Simulation summary

We ran DFT-r2SCAN on V12P7 (P-6, no. 174) and found that its (ρλ)_max (worst transport axis) is 53.5 ×10⁻¹⁶ Ω m².
We ran DFT-r2SCAN on Mn3Al5 (I4/mmm, no. 139) and found that its (ρλ)_max (worst transport axis) is 21.0 ×10⁻¹⁶ Ω m² and its current spin polarisation P is -26 %.
When W3Mo (Cmcm, no. 63) is calculated with DFT-r2SCAN, the (ρλ)_max (worst transport axis) is 8.58 ×10⁻¹⁶ Ω m².
When CaY3In4 (R-3m, no. 166) is calculated with DFT-r2SCAN, the (ρλ)_max (worst transport axis) is 24.2 ×10⁻¹⁶ Ω m².
We ran DFT-r2SCAN on BaIn4 (C2/m, no. 12) and found that its (ρλ)_max (worst transport axis) is 48.9 ×10⁻¹⁶ Ω m².
When Y4PtSe2S (P2/m, no. 10) is calculated with DFT-r2SCAN, the (ρλ)_max (worst transport axis) is 31.3 ×10⁻¹⁶ Ω m².
We ran DFT-r2SCAN on YMn6Ge6 (P6/mmm, no. 191) and found that its (ρλ)_max (worst transport axis) is 92.2 ×10⁻¹⁶ Ω m².
When Ti5Co6Pd (Cmmm, no. 65) is calculated with DFT-r2SCAN, the (ρλ)_max (worst transport axis) is 36.5 ×10⁻¹⁶ Ω m².
When Nb3V8In (P3m1, no. 156) is calculated with DFT-r2SCAN, the (ρλ)_max (worst transport axis) is 32.0 ×10⁻¹⁶ Ω m².
When La3PtIn11 (P4/mmm, no. 123) is calculated with DFT-r2SCAN, the (ρλ)_max (worst transport axis) is 36.6 ×10⁻¹⁶ Ω m².
When NiSiSb (P21/c) is calculated with DFT-r2SCAN, the (ρλ)_max (worst transport axis) is 84.5 ×10⁻¹⁶ Ω m².
We ran DFT-r2SCAN on Ca2NiPd4As3 (P-4m2, no. 115) and found that its (ρλ)_max (worst transport axis) is 31.7 ×10⁻¹⁶ Ω m².